DFT results

1. regular Si-O bond near the interface of SiO2 on the polar faces of 4H-SiC (model 3), 0.2 Å into the amorphous SiO2 from interface 1, the Si face, (0001), of 4H-SiC against SiO2, total charge 0, reaction: Si-O + H2O → Si-OH + H-O: RPBE (remark: one path at one site in one model; not checked against measurements) EFS − EIS -0.34 eV
2. an O vacancy near the interface of SiO2 on Si(001), 0.1 Å into the Si from interface 1, total charge +1, reaction: Si-H-Si → Si-Si + H on a nearby anion: HSE06 (remark: one path at one site in one model; the products have a lower arrangement; not checked against measurements) EFS − EIS 0.64 eV
3. near-interface Ga dangling bond with three N back-bonds at SiO2 on both polar faces of GaN, 0.7 Å into the GaN from interface 1, the Ga face, (0001), of GaN against SiO2, total charge 0, reaction: Ga• + HCl → Ga-Cl + H: HSE06 (remark: one path at one site in one model; the released atom ends up bonded, not free; an end point may not be fully relaxed; the path dips below its start; not checked against measurements) EFS − EIS 0.52 eV
4. a Si dangling bond (backed by two Si and one O) near the interface of HfO2 on Si(001), 0.4 Å into the Si from interface 1, the upper (001) face of Si against HfO2, total charge 0, reaction: Si• + HCl → Si-Cl + H: HISS (remark: one path at one site in one model; the released atom ends up bonded, not free; an end point may not be fully relaxed; the path dips below its start; the path dips below its end; the products have a lower arrangement; not checked against measurements) EFS − EIS -0.79 eV
5. vacant O site near the interface of orthorhombic-phase HfO2(100) on amorphous SiO2, 5.0 Å into the amorphous SiO2 from interface 1, total charge 0, reaction: Si-Si + H2O → Si-OH + H-Si: HISS (remark: one path at one site in one model; may include a change elsewhere in the stack; the products have a lower arrangement; the start differs between HSE06 and r2SCAN; not checked against measurements) EFS − EIS -1.09 eV